Computed values

| formula | space group | case | method | cell volume per atom [A^3/atom] |
|---|---|---|---|---|
| Mo3TiSi2C6 | No. 156 | +1.5% uniaxial strain along [0001] | MACE-MPA-0 (machine-learned potential) | 12.1 |
| Co3Al2Ge2 | Immm | - | r2SCAN+rVV10 | 12.6 |
| In2TeSe | Cm | - | MACE-MPA-0+D3(BJ) (machine-learned potential) | 32.7 |
| SrCa3Ag8 | Cm | - | r²SCAN | 23.7 |
| RuTa3 | No. 71 | - | r2SCAN+D3(BJ)+SOC | 16.6 |
| BeCd2SSe2 | No. 156 | - | GGA-PBEsol | 23.1 |
| Al2Au2VNb | No. 12 | - | MACE-MPA-0 (machine-learned potential) | 16.1 |
| BaLi2SiTe3Se | Cm | - | HSE | 30.0 |